First-principles data

tetragonal Rh3CoAl4 (P4/mmm) by v2-sregTM -> electronic DOS in a window of about ±0.4 eV centered on the Fermi energy 0.274 states/eV per atom, spin polarization near the Fermi level 21.54 %, maximum spin magnetic moment on a single atom 0.558 Bohr magnetons
tetragonal MnFe3Pt2Al6 (I4mm) by r²SCAN (remark: doubtful: it relaxed to a cell whose proportions differ from the given one's by over 8%) -> electronic DOS in a window of about ±0.4 eV centered on the Fermi energy 0.448 states/eV per atom, spin polarization near the Fermi level -13.03 %, maximum spin magnetic moment on a single atom 3.507 Bohr magnetons
Ca2AuNi3Ge4 (P-4m2) by r²SCAN -> electronic DOS in a window of about ±0.4 eV centered on the Fermi energy 0.490 states/eV per atom
FeAl6 (Cmcm), Zr substituting for Al (site 2 of 3), 1 in 24 by AM05 -> electronic DOS in a window of about ±0.4 eV centered on the Fermi energy 0.370 states/eV per atom